First-principles data

HSE06 predicts that a substitutional Si impurity at the Ga site (SiGa) in zinc indium gallium oxide (ZnInGaO4) (R3m) (remark: a further charge may be stable; this method missed its lab check) has a highest stable charge q of 1 e and a lowest thermodynamically stable charge state of 0.00 e.